Al5W in P6322, hop of a host Al atom into an adjacent Al vacancy, 2.81 Å jump with fractional vector 0.33, 0.67, 0, from the 2b Al site to the 2d Al site
functional: r²SCAN + a wind-force scattering model
remark: this method missed its lab check; its sign is often wrong in transition metals
electromigration wind-force coefficient K, Z*_wind × ρ, with j parallel to the jump vector (negative = force in the direction of electron flow): -37 μΩ-cm

amorphous InGaZnO4 with 6.9 OH per nm², reaction O-H* + HfCl4 → O-HfCl3* + HCl, 1.16 nm² cell
functional: ωB97M-V//r²SCAN+rVV10
remark: r2SCAN+rVV10 missed its lab check on barriers; one patch of a glass that a learned potential made; the slab has a lower form
energy of the transition state with respect to the separated reactants: -1.77 eV

free-standing wurtzite (P6_3mc) ZnO(11-20) slab with 10 cation layers, with 1 H2O taken up on each face per 29 Å² cell
functional: r²SCAN+rVV10
remark: not checked against measurements
average metal–oxygen bond distance for surface O bonded to 3 cations: 1.93 Å
avg. Bader charge of surface O (CN = 3): -1.25 e
average M–H2O bond length for surface H2O coordinated to 1 cation: 2.05 Å
average net charge from Bader analysis of surface H2O coordinated to 1 metal center: 0.03 e

gaseous S(OMe)2, name: dimethoxosulfur
functional: PBE0-D3(BJ)//ωB97X-D3(BJ)
remark: not checked against measurements
ionization energy without geometry relaxation: 8.61 eV
adiabatic ionisation energy: 8.03 eV
EA_adiab: 0.20 eV
vertical photodetachment energy of the anion: 2.45 eV

Si-N bond breaking by acid hydrolysis (H3O⁺ in water, Si3N4 cluster model SiF3-N(SiH3)2), 3 further explicit waters, etchant at 1 mol/L, associative path
functional: DLPNO-CCSD(T)/CBS//B3LYP-D4 plus ωB97M-V/SMD solvation
remark: this method missed its lab check; the change with temperature is unreliable; ωB97M-V's Si-N barriers are far below those from measured etch rates
log10 of the reaction rate per bond in 1/s from the Eyring equation at 80 °C with 1 M etchant: -1.6
log10 of the reaction rate per bond in 1/s from the Eyring equation at 160 °C with 1 M etchant: -1.1

aqueous-phase H2PO4⁻ attack cleaving the Ti–N linkage of the Ti(OH)3-NHTi(OH)3 cluster representing an oxidized titanium nitride surface, 3 further explicit waters, etchant at 1 mol/L, a path on which the metal first binds the new group
functional: r²SCAN-D4/SMD//B3LYP-D4
remark: this method missed its lab check; includes the metal's uptake of water; the metal may hold too few waters; forms with a further bridge, which can be much lower, were left out
ΔG_RC relative to isolated reactants (T = 25 °C): -16.2 kJ mol⁻¹
free energy of the Ti–O bond-forming transition state TS1 relative to the isolated reactants at 25 °C: -15.4 kJ mol⁻¹
Gibbs free energy change from the separated reactants to the bond-intact intermediate bearing a new non-water ligand on the metal center at 25 °C: -59.9 kJ mol⁻¹
Gibbs energy of the Ti–N cleavage transition state (TS2) at 25 °C measured from the reactants at infinite separation: -37.8 kJ mol⁻¹
product-complex free energy at 25 °C, referenced to the free reactants: -97.0 kJ mol⁻¹

N on O's site in amorphous In-Ga-Zn oxide (In:Ga:Zn = 2:2:1), at an O site originally bonded to In at 2.04 Å, In at 2.06 Å, In at 2.07 Å
functional: HISS
remark: a learned potential made the glass; not checked against measurements, and a related check on crystals missed; one site in one model
(-/+) charge transition level below the CBM: 1.45 eV
(-/+) charge transition level above the VBM: 1.90 eV

amorphous SiO2 surface with an OH density of 4.1 nm⁻², isopropoxodimethylaluminium adsorbed on a full inhibitor layer of acetic acid (bound by AcOH + OH* → C2H3O2* + H2O; 3.4 per nm²), less one molecule per cell,, 1.45 nm² cell
functional: r²SCAN+rVV10
remark: not checked against measurements; one patch of a glass that a learned potential made; the slab has a lower form
E_ads of the molecule (negative = bound): -1.44 eV

titanium in P63/mmc, Si_i defect
functional: RPBE on r²SCAN geometries
remark: not checked against measurements
dissolution energy of Si, referenced to bulk Si: 0.86 eV

the gas-phase dissociation GaMe2(hfac)⁻ → GaMe2 + hfac⁻, hfac: hexafluoroacetylacetonato
functional: ωB97M-V//ωB97X-D3(BJ)
remark: not checked against measurements
E_diss at 0 K: 2.82 eV

Nb-doped 2H-MoSe2 (P63/mmc, 12.5% of Mo sites substituted, 2.0×10²¹ cm⁻³), bulk layered crystal, periodic array of neutral dopants, at the undoped r2SCAN+rVV10 lattice, no spin-orbit coupling
functional: HSE06 on r²SCAN+rVV10 geometries
remark: this method missed its lab check
calculated band gap change of the undoped host at the same hole concentration in a jellium background: -0.051 eV

monoclinic hafnium dioxide in P21/c, Sc_Hf defect, charge -1, no free-carrier scattering, 1e20 defects/cm³
functional: PBEsol (partly with r²SCAN force constants) + T-matrix and Boltzmann transport
remark: the same calculation in r2SCAN missed its lab check on dopants that give free carriers; the defect's scattering is probably a little low; the host's anharmonic force constants fit less well than usual
avg. phonon-defect relaxation rate 1/τ_def (f = 1.5 THz): 0.80 ns⁻¹
avg. phonon-defect relaxation rate 1/τ_def (f = 2 THz): 2.4 ns⁻¹
avg. phonon-defect relaxation rate 1/τ_def (f = 3 THz): 14 ns⁻¹
avg. phonon-defect relaxation rate 1/τ_def (f = 4 THz): 43 ns⁻¹
avg. phonon-defect relaxation rate 1/τ_def (f = 6 THz): 54 ns⁻¹
avg. phonon-defect relaxation rate 1/τ_def (f = 8 THz): 51 ns⁻¹

GaCl3 adsorbed on clean cubic TaN(100) (distorted), coverage 0.65 per nm², intact
functional: rev-vdW-DF2
remark: partly dissociated, with a bond stretched by over 18%; the thin slab distorts; the surface is metastable, as it has a lower form; at best metastable, as a reacted form is lower in r2SCAN+rVV10
d_min(Cl_ads-Ta_surf): 2.48 Å

gaseous MgEt(OH), name: ethyl(hydroxo)magnesium
functional: ωB97M-V//ωB97X-D3(BJ)
remark: not checked against measurements
ionization energy without geometry relaxation: 9.05 eV
adiabatic ionisation energy: 8.30 eV
EA_adiab: 0.09 eV
vertical photodetachment energy of the anion: 0.54 eV

dissociation of adsorbed CH3CH2CH2 into adsorbed CH3CH2CH and H on Ni/Si-terminated NiSi(010) (b < a < c setting)
functional: r²SCAN+rVV10//rev-vdW-DF2
remark: the same calculation in rev-vdW-DF2 missed its lab check
energy barrier for the surface reaction from the adsorbed initial state: 1.37 eV

SiMe3F adsorbed on bare Co(0001), coverage 1.19 per nm², reacted: split into SiC2H6F (on Co) and CH3 (on Co), 1 Si-C bond opened
functional: rev-vdW-DF2
remark: the same calculation in r2SCAN+rVV10 missed its lab check; other products may be lower
reactive adsorption energy from the gas (negative if exothermic): -0.75 eV

initially bare Si(100), with buckled dimers (p(2×2)), then modified (added Cl: 6.8 per nm²), recoil ejection of SiCl from the surface, kick along the outward normal to the group SiCl as a whole, which has 3 Si-Si bonds to the surface and whose Si lies 1.94 Å below the highest atom, 1.18 nm² cell at 0 K
functional: r²SCAN molecular dynamics
remark: not checked against measurements
kinetic energy left in the outward centre-of-mass motion of SiCl once free of the surface, estimated for a recoil of 9.526 eV: 0.23 eV

Dy2O3 in Ia-3, interstitial F, in the growth that favours it most, with chemical potentials relative to the elements of -3.54 eV for F
functional: r²SCAN with HSE06 band edges
remark: a lower state may be missing; the guest's 4f shell is frozen; not checked against measurements
energy of formation for net charge -1 with the electron chemical potential at the VBM: 2.72 eV
formation energy for E_F in the middle of the band gap: 0.00 eV

adsorbate-free Ru(0001), surface Ru atom (bonded to 9 Ru, and to Mo of the adsorbate; 0.1 Å above the adsorbate-free surface's top heavy atom; one of 2 alike) beside the adsorbed product of the step MoCl3* → MoCl2* + Cl* (earlier: MoCl5 dissociates at its bond to Cl, then the fragment gives Cl to the face), coverage 0.99 per nm²
functional: r²SCAN ΔSCF on r²SCAN+rVV10 geometries
remark: its lab check passed, but had no case like this; the product may have lower forms
ruthenium 3d5/2 electron binding energy below the Fermi level after calibration against a single experimental peak: 279.89 eV
Ru 3d5/2 chemical shift referenced to the substrate's own Ru 3d5/2 line: -0.10 eV
Ru 3d5/2 XPS shift due to initial-state effects, measured from the substrate's own peak: -0.21 eV
relaxation contribution to the Ru 3d5/2 chemical shift with respect to the substrate peak: 0.11 eV

In-Ga-Zn oxide (amorphous, 1:2:1 metal atomic ratio), O atom (bonded to 1 In and 2 Ga at 1.84 to 2.18 Å), defect-free, quenched sample 2
functional: r²SCAN with semicore states
remark: such values missed their lab check; a learned potential made the glass
¹⁷O quadrupolar coupling constant C_Q: 4.93 MHz

amorphous HfO2 on amorphous SiO2 (model 2), model's 14 O atoms bonded to one Hf and one Si in the amorphous SiO2 in a stack
functional: PBEsol on HSE06 geometries
remark: atoms' shifts narrowly missed their lab check; one small model of the interface; includes this model's interface dipole
site-averaged O 1s XPS binding energy shift from the mean peak position inside the amorphous HfO2 (initial-state approximation): -0.59 eV
min. initial-state O 1s CLS (vs. a-HfO2 interior average): -1.04 eV
highest initial-state O 1s CLS from the average line in the interior of the amorphous HfO2: -0.29 eV

In-Ga-Zn oxide (amorphous, 1:1:4 metal atomic ratio), Ga atom (neighbours O at 1.84, 1.90 and 1.94 Å; nearest metal Zn at 2.76 Å; 1.66 Å from the defect) with the most spin in its sphere at an O vacancy (charge +1; the missing O was bonded to 1 Ga and 3 Zn; nearest metals Ga at 1.7 Å, Zn at 1.7 Å, Zn at 2.2 Å, Zn at 2.6 Å and Zn at 2.9 Å)
functional: LAK on r²SCAN geometries
remark: a learned potential made the glass; this form is never the stable one in HSE06
s contribution to the local spin moment in the PAW sphere: 0.129 electrons
p-orbital spin population in the atom's PAW sphere: 0.128 electrons
local d spin magnetization in the PAW sphere: -0.002 electrons

gas-phase dissociative electron attachment e⁻ + AlMeI → AlI + CH3⁻
functional: ωB97M-V//ωB97X-D3(BJ)
remark: not checked against measurements
E_th (thermochemical, 0 K): 1.35 eV

β-Si3N4(0001) surface with 6.0 NH2 and 6.0 NH groups per nm², C atom (in C13H17HfO; bonded to 3 H and O) of the adsorbed product of the step N-H* + Hf(MeCp)2Me(OMe) → N-Hf(MeCp)2(OMe)* + CH4, coverage 0.67 per nm²
functional: r²SCAN ΔSCF on r²SCAN+rVV10 geometries
remark: its lab check passed, but had no case like this; the product may have lower forms
C 1s binding energy (referenced to the vacuum level of the adsorbate-free surface, calibrated to one measured line): 290.84 eV

zinc-blende GeSi in F-43m, N on Ge's site, ordered model, neutral, 1 unpaired electron, N relaxed off the site, 1e20 defects/cm³
functional: PBEsol (partly with r²SCAN force constants) + T-matrix and Boltzmann transport
remark: the same calculation in r2SCAN missed its lab check; leaves out scattering by the defect's spin or reorientation; from a small supercell, whose images affect the defect strongly; the real, disordered material conducts heat much less well
mean rate of pure mass-difference scattering of phonons by defects at 0.5 THz: 0.0076 ns⁻¹
mean rate of pure mass-difference scattering of phonons by defects at 1 THz: 0.12 ns⁻¹
mean rate of pure mass-difference scattering of phonons by defects at 1.5 THz: 0.63 ns⁻¹
mean rate of pure mass-difference scattering of phonons by defects at 2 THz: 2.4 ns⁻¹
mean rate of pure mass-difference scattering of phonons by defects at 3 THz: 25 ns⁻¹
mean rate of pure mass-difference scattering of phonons by defects at 4 THz: 59 ns⁻¹

CH3I/Ir(111) adsorption system
functional: detailed balance with unit sticking on r²SCAN+rVV10//rev-vdW-DF2
remark: the same calculation in rev-vdW-DF2 missed its lab check on binding energies
log10(k_d/s⁻¹) for desorption at 200 °C: 2.6
log10(k_d/s⁻¹) for desorption at 300 °C: 4.8
log10(k_d/s⁻¹) for desorption at 400 °C: 6.3

transition state of the gas-phase ligand exchange Pt(CH3)3Cp + AlH3 → PtH(CH3)2Cp + AlH2(CH3), singlet path, step 2 of 2
functional: ωB97X-D3(BJ)
distance between the Al and C atoms that become bonded in the reaction: 2.00 Å
Al-C MBO (bond formed on reaction): 0.92

gaseous CF3CH2I, name: 1,1,1-trifluoro-2-iodoethane
functional: PBE0-D3(BJ)//ωB97X-D3(BJ)
remark: not checked against measurements
EA_adiab: 1.17 eV
vertical photodetachment energy of the anion: 2.82 eV

bare TiN(100) versus amorphous SiO2 with 4.1 OH per nm², initial uptake of bis(tert-butylimido)bis(dimethylamido)molybdenum after the inhibitor butanethiol (100 Pa; a layer with a one-molecule gap in each cell wherever it stays), precursor at 10 Pa
functional: transition-state theory on optB88-vdW//r²SCAN+rVV10 (no better than guessing on published processes)
remark: r2SCAN+rVV10 missed its lab check on sticking probabilities; first steps on ideal surfaces, not a film's selectivity; one patch of a glass that a learned potential made; the slab has a lower form; this approach missed its lab check on selectivity; uptake on SiO2 may be too high; uptake on TiN(100) is rough
log10 of the uptake rate on TiN(100) over that on SiO2 at 150 °C: -67.0
log10 of the uptake rate on TiN(100) over that on SiO2 at 250 °C: -56.3
log10 of the uptake rate on TiN(100) over that on SiO2 at 350 °C: -49.0

the reaction SiHCl3* → SiCl3* + H* on Si-terminated MnP-type RhSi(011) (axes b < a < c)
functional: rev-vdW-DF2
remark: this method missed its lab check
energy barrier for the surface reaction from the adsorbed initial state: 0.04 eV
energy of the activated complex relative to the reactant in the gas phase: -0.46 eV

second transition state in the aqueous cleavage of the Si-N bond of SiH-NH at a corner of the cage Si4(NH)6, whose other corners bear H (a cluster model of silicon nitride) by acid hydrolysis with H3O⁺, 3 further explicit waters, etchant at 1 mol/L, associative path; at this point: Si-N breaks and H transfer
functional: B3LYP-D4/C-PCM
internuclear distance of the scissile Si–N bond to the leaving group: 2.449 Å
modulus of the imaginary frequency ω_i: 137 1/cm

sapphire (aluminium oxide), V_O defect, net spin 1 μB at charge +1 and 0 μB at charge 0
functional: HISS
remark: such barriers missed their lab check, and real ones can be far lower
classical barrier for electron capture at charge state +1 (configuration-coordinate diagram): 1.58 eV
Marcus barrier for conduction-band electron capture by the +1 charge state: 1.18 eV
classical barrier for hole capture at charge state 0 (configuration-coordinate diagram): 1.35 eV
Marcus barrier for hole capture in charge state 0: 1.36 eV